formula; case; method; remark; ¹¹⁵In quadrupole coupling C_Q (eQV_zz/h) [MHz]
non-crystalline InGaZnO4 formed by cooling at 3 kelvin per picosecond; "In atom (bonded to 5 O; to 6 O without the defect; 2.51 Å from the defect) at interstitial H (charge -1; as a hydroxyl; nearest metals Ga at 2.2 Å, In at 2.5 Å, Zn at 2.6 Å, Ga at 2.7 Å and Ga at 2.8 Å)"; LAK on r2SCAN geometries; "such values missed their lab check, which had only other elements; a learned potential made the glass; it may ionize in a larger cell; metals trap two of the electrons, and in HSE06 such forms are almost never as stable as charge +1; includes a lasting rearrangement of the glass"; 246